First-principles data

At the PBEsol level, BFN in P4/mmm (P4/mmm ordered phase, 33% dissimilar pairs) (remark: not the ground state) shows a magnetic moment of 0.4 μB per atom.

According to PBE, VCoGe in P6₃/mmc (using the MnCoGe cell parameters) has a magnetic moment of 0.0 μB per atom.